Computed values

According to DFT (r2SCAN), the neutral Ca vacancy (9-fold site) in hexagonal Ca₅Bi₃O₁₂ [P6̄2m] (simulation box of 40 atoms) has an average outward breathing displacement of the defect's nearest neighbours of 0.178 Å and a maximum host-atom displacement of 0.215 Å.